DFT results

| Compound | Space group | Functional | E_f [eV atom⁻¹] |
|---|---|---|---|
| orthorhombic SnLaLiP₂ | Cmc2₁, no. 36 | r2SCAN meta-GGA | -0.90 |